formula  space group  case  method  remark  result  measured
BaMnFeAs2 (100) surface  I-4m2, tetragonal  5.9 Å film  DFT-PBEsol  -  average DOS within approximately ±0.2 eV of the Fermi level 0.765 states/eV per atom; spin polarization P close to the Fermi level -21.61 %; maximum site-projected spin moment 2.874 μB  -
KNaLiRhH6  F-43m  -  DFT-r2SCAN  -  conduction-band effective mass 0.64 m0  -
ScNbCo2Sb2  Pmn2_1, orthorhombic  -  DFT-HSE06  -  length of lattice vector a 4.209 Å; lattice constant b 8.400 Å; unit cell dimension c 5.948 Å; D_calc 7.885 g/cm3; average nearest-neighbor distance 2.487 Å; smallest interatomic separation 2.375 Å  -
CaLaZnIn  F-43m  Pb substituting for In, 1 in 8  DFT-r2SCAN  -  length of lattice vector a 7.654 Å; average distance from the dopant site to its 8 nearest neighbors 3.327 Å; relative variation of the volume per atom 0.306 %  -
PtTeSe2S2  P1, triclinic  -  r2SCAN+D3(BJ)  -  volume per atom 23 Å3/atom  -
Ca3V2O7  I4/mmm, tetragonal  -  DFT-r2SCAN  -  computed energy band gap 0.0 eV  -
NiAsO4  I4_1md, tetragonal  -  DFT-r2SCAN  -  net magnetization 0.2 μB per atom  -
Hf2ZrNi4Si4  C2/m, monoclinic  neutral V_Hf center, 33-atom cell  DFT-r2SCAN  -  average DOS within approximately ±0.4 eV of the Fermi level 0.457 states/eV per atom  -
Rb2TcBr2I4  C2/m, monoclinic  -  DFT-r2SCAN  -  average DOS within approximately ±0.2 eV of the Fermi level 1.353 states/eV per atom  -
Mg3Pd (11-20) surface  P6_3/mmc, hexagonal  9.2 Å film  DFT-PBEsol  -  work function 3.9 eV  -
CrMnAs  P4/nmm, tetragonal  -  optPBE-vdW  -  average DOS within approximately ±0.4 eV of the Fermi level 0.911 states/eV per atom; maximum site-projected spin moment 2.654 μB  CrMnAs (Cu2Sb type, P4/nmm): ordered moment 3.14 μB (for Mn, M(II) site, mainly Mn)
Ta6Cr5Mn (001) surface  Immm, orthorhombic  6.5 Å film  DFT-PBEsol  -  surface energy σ 3.2 J/m^2  -
ilmenite-type MgGeO3  -  Zn_Ge center, 1 in 8  DFT-r2SCAN  -  length of lattice vector a 4.964 Å; unit cell dimension c 13.73 Å; average distance from the dopant site to its 6 nearest neighbors 2.004 Å; relative variation of the volume per atom 0.791 %  -
Ta2W2SSe7  P3m1  neutral Se-on-Ta antisite (site 2 of 2), 36-atom cell  r2SCAN+SOC  -  average DOS within approximately ±0.4 eV of the Fermi level 0.232 states/eV per atom  -
Mg2RuH4  Cmcm, orthorhombic  Sr_Mg center, 1 in 16  DFT-r2SCAN  -  length of lattice vector a 7.058 Å; lattice constant b 8.454 Å; unit cell dimension c 4.811 Å; average distance from the dopant site to its 8 nearest neighbors 2.523 Å; relative variation of the volume per atom 2.735 %  -
TiPdNi2Ge2  P4mm  As substituting for Ge (next to 4 Ni, 4 Pd and 1 Ti), 1 in 8  DFT-HSE06  doubtful: it includes the strain energy of another functional's geometry  substitution energy -0.6 eV  -